Task: estimate the r²SCAN+rVV10 result for AuBa7Sb2O2 in I4/mmm, tetragonal.
Answer: volume 33.6 Å^3/atom

Task: estimate the r²SCAN+rVV10 result for C24H30N8O6S2 in P-1, triclinic.
Answer: volume 9.6 Å^3/atom

Task: estimate the r²SCAN+rVV10 result for Np2AuSb4 in P-4m2.
Answer: volume 26.8 Å^3/atom

Q: What does r²SCAN+rVV10 give for C8HKN4O2 in P2_1/c, monoclinic?
A: The volume is 12.5 Å^3/atom.